Simulation summary

Task: estimate the r2SCAN result for LaAu₂Ge (P6₃/mmc).
Answer: average La Bader charge 1.72 e, average Au Bader charge -0.83 e and average Ge Bader charge -0.06 e

Q: What does r²SCAN+rVV10 give for C₃H₁₁N₆O₃PS₂ (P1̄)?
A: The average C Bader charge is 2.02 e, the average H Bader charge is 0.49 e, the average P Bader charge is 2.71 e, the average O Bader charge is -1.27 e, the average N Bader charge is -1.40 e and the average S Bader charge is -0.99 e.

Q: What does r²SCAN+rVV10 give for C₂₄H₂₀CdN₁₀O₆ (P1̄)?
A: The average Cd Bader charge is 1.43 e, the average C Bader charge is 0.44 e, the average O Bader charge is -0.85 e, the average N Bader charge is -1.16 e and the average H Bader charge is 0.24 e.

Q: What does r²SCAN+rVV10 give for C14H10F4N2O4 (P-1)?
A: The average C Bader charge is 0.59 e, the average H Bader charge is 0.19 e, the average O Bader charge is -1.22 e, the average N Bader charge is -1.32 e and the average F Bader charge is -0.67 e.

Q: What does r2SCAN give for SrMg₃Al (P2₁/m)?
A: The average Sr Bader charge is 1.23 e, the average Mg Bader charge is 0.69 e and the average Al Bader charge is -3.29 e.

Task: estimate the r2SCAN result for Ag4InSb (F-43m).
Answer: average Ag Bader charge -0.08 e, average In Bader charge 0.43 e and average Sb Bader charge -0.09 e

Q: What does r²SCAN+rVV10 give for Ba₃Cu₂As₄ (C2/m)?
A: The average Ba Bader charge is 1.31 e, the average Cu Bader charge is -0.05 e and the average As Bader charge is -0.96 e.

Task: estimate the r2SCAN result for SrCu₂BSe₄ (I4̄2m).
Answer: average Sr Bader charge 1.51 e, average Cu Bader charge 0.46 e, average B Bader charge 0.88 e and average Se Bader charge -0.83 e

Q: What does r2SCAN give for Ba₃In₄ (Immm)?
A: The average Ba Bader charge is 1.21 e and the average In Bader charge is -0.90 e.

Q: What does r2SCAN give for Ca₂LaAu₃ (Cmmm)?
A: The average Ca Bader charge is 1.40 e, the average La Bader charge is 1.48 e and the average Au Bader charge is -1.42 e.

Q: What does r2SCAN give for PrMoO4Cl (P21/c)?
A: The average Pr Bader charge is 2.31 e, the average Mo Bader charge is 2.80 e, the average O Bader charge is -1.09 e and the average Cl Bader charge is -0.76 e.

Task: estimate the r2SCAN result for BaNiSe2 (P4/nmm).
Answer: average Ba Bader charge 1.46 e, average Ni Bader charge 0.48 e and average Se Bader charge -0.97 e

Q: What does r2SCAN give for Rb2SeF6 (P-3m1)?
A: The average Rb Bader charge is 0.92 e, the average Se Bader charge is 2.31 e and the average F Bader charge is -0.69 e.

Q: What does r2SCAN give for LuRhIn₅ (P4/mmm)?
A: The average Lu Bader charge is 1.44 e, the average Rh Bader charge is -0.98 e and the average In Bader charge is -0.09 e.

Task: estimate the r2SCAN result for Fe₂RuZnN (P4/mmm).
Answer: average Fe Bader charge 0.63 e, average Ru Bader charge -0.01 e, average Zn Bader charge 0.16 e and average N Bader charge -1.41 e

Q: What does r²SCAN+U give for MnSbPoO₆ (Cc)?
A: The average Mn Bader charge is 1.86 e, the average Sb Bader charge is 3.06 e, the average Po Bader charge is 2.54 e and the average O Bader charge is -1.24 e.